| formula | system | method | remark | result |
|---|---|---|---|---|
| free-standing h-BN monolayer with an Se adatom | - | hybrid DFT (HSE06) | such sites, shapes and spins missed their lab check | net spin moment (charge -1) 1 μB; distance from the Se atom to its nearest neighbour, B (charge -1) 2.24 Å; Bader charge of the Se atom (charge -1) -0.61 e |
| decomposition of adsorbed Al(C2H5)I2 to adsorbed AlI2 and adsorbed C2H5 on Al-terminated θ-CuAl2(001) | - | RPBE//rev-vdW-DF2 | - | activation barrier from the adsorbed reactant 0.92 eV; energy of the transition state relative to the gas-phase reactant -0.16 eV |
| Al(C2H5)2(CH3)(ads) → Al(C2H5)(CH3)(ads) + C2H5(ads) on Al3Ta(110) with Al termination | - | harmonic transition-state theory on optB88-vdW//rev-vdW-DF2 | the same calculation in rev-vdW-DF2 missed its lab check on barriers | log10 of the forward rate constant in s⁻¹ (200 °C) 10.8; log10 of the forward rate constant in s⁻¹ (300 °C) 11.2; log10 of the forward rate constant in s⁻¹ (400 °C) 11.5; log10 of the backward rate constant in s⁻¹ (300 °C, per site at unit coverages) 10.0; log10 of the reaction probability per collision from the gas (300 °C) 0.0 |
| isolated Zr⁰–Ta⁰ atom pair | lowest electronic state found, the interaction energy over the bare nuclei's repulsion | scalar-relativistic r²SCAN | not checked against measurements | screening function (0.35 Å apart) 0.0818; screening function (0.4 Å apart) 0.0641; screening function (0.45 Å apart) 0.0507; screening function (0.5 Å apart) 0.0398; screening function (0.6 Å apart) 0.0250; screening function (0.7 Å apart) 0.0165 |